Simulation summary

HSE06 on r2SCAN geometries run on non-crystalline In-Zn oxide of metal composition In:Zn = 2:1, O atom (bonded to 3 In and 1 Zn; 3.33 Å from the defect) at an O vacancy holding two H (charge 0; as two H on metals; the missing O was bonded to 2 In and 2 Zn; nearest metals In at 2.1 Å, Zn at 2.2 Å, Zn at 2.3 Å, In at 2.3 Å and Zn at 3.3 Å) (remark: such values missed their lab check; a learned potential made the glass) finished: quadrupole coupling C_Q of ¹⁷O = 0.69 MHz
scalar-relativistic ωB97M-V run on two-atom system of uncharged Ni and Ag in free space, lowest state identified, atoms colliding head-on, vs. initial relative kinetic energy (remark: not checked against measurements) finished: distance of closest approach (at 1 eV) = 1.868 Å, distance of closest approach (at 3 eV) = 1.758 Å, distance of closest approach (at 10 eV) = 1.561 Å, distance of closest approach (at 30 eV) = 1.336 Å, distance of closest approach (at 100 eV) = 1.070 Å, distance of closest approach (at 300 eV) = 0.831 Å
DD-r2SCAN run on monoclinic hafnium(IV) oxide (P2_1/c), (In_Hf–V_O) defect complex, 3-fold Hf-coordinated O site, mean distance 2.08 Å, total magnetic moment 1 μB for q = 0 and 0 μB for q = -1 (remark: one charge is never the lowest (negative U); one vibration describes it poorly; the host also self-traps holes; such barriers missed their lab check, and real ones can be far lower) finished: classical capture barrier from the configuration-coordinate curves (hole capture at charge -1) = 1.58 eV, Marcus capture barrier (hole capture at charge -1) = 0.85 eV
collision-limit rate theory on ωB97M-V//ωB97X-D3(BJ) run on gas-phase ligand-exchange reaction HfF4 + AlH3 → HfHF3 + AlH2F (remark: not checked against measurements; no saddle was found, and the real rate may be far lower; the pair may be trapped as a complex) finished: log10 of an upper bound on the rate constant in cm³ molecule⁻¹ s⁻¹ (100 °C, high-pressure limit) = -11.6, log10 of an upper bound on the rate constant in cm³ molecule⁻¹ s⁻¹ (200 °C, high-pressure limit) = -10.8, log10 of an upper bound on the rate constant in cm³ molecule⁻¹ s⁻¹ (300 °C, high-pressure limit) = -10.4, log10 of an upper bound on the rate constant in cm³ molecule⁻¹ s⁻¹ (400 °C, high-pressure limit) = -10.0
transition-state theory on r2SCAN+rVV10 run on a-Ta2O5 (4.7 OH/nm²), reaction O-H* + HfCl4 → O-HfCl3* + HCl at a full inhibitor layer of acetic acid (bound by AcOH + OH* → C2H3O2* + H2O; 3.9 per nm²), less one molecule per cell,, 1.27 nm² slab cell, gas phase at 10 Pa (remark: not checked against measurements; one patch of a glass that a learned potential made; other bonds change too; the slab has a lower form; with estimated vibrations) finished: log10 of the net rate per site in s⁻¹, ignoring competing reactions (150 °C) = 4.2, log10 of the net rate per site in s⁻¹, ignoring competing reactions (250 °C) = 4.1, log10 of the net rate per site in s⁻¹, ignoring competing reactions (350 °C) = 4.1
DFT-HSE06 run on O-vacancy defect in a-In-Ga-Zn-O of metal composition In:Ga:Zn = 4:1:1 (atomic), sample #6 (174 atoms), Fermi level at the CBM, relative to ½O2 (remark: a learned potential made the glass; not checked against measurements) finished: lowest formation energy plus long-range migration barrier (charge +2) = 2.52 eV
transition-state theory on optB88-vdW//r2SCAN+rVV10 run on clean Mo(110), reaction [C4H9S]* + AlEt3 → Et* + [C4H9S]AlEt2 (AlEt3 = triethylaluminium) at a full inhibitor layer of butanethiol (bound by BuSH → C4H9S* + ½ H2; 5.9 per nm²), less one molecule per cell,, 1.54 nm² slab cell, gas phase at 10 Pa (remark: not checked against measurements; a higher saddle may lie on the way; from a constrained structure, not a true saddle; the separated products may be too high; the top may be a constrained point on the way into the layer; with estimated vibrations) finished: log10 of the net rate per site in s⁻¹, ignoring competing reactions (150 °C) = -21.5, log10 of the net rate per site in s⁻¹, ignoring competing reactions (250 °C) = -17.9, log10 of the net rate per site in s⁻¹, ignoring competing reactions (350 °C) = -15.5
ωB97M-V//PBE0-D3(BJ) run on gas-phase reaction SiF2I2 → SiF2 + I2 (remark: this method missed its lab check on main-group barriers; spin-contaminated) finished: activation enthalpy at 298 K (one step) = 335.4 kJ/mol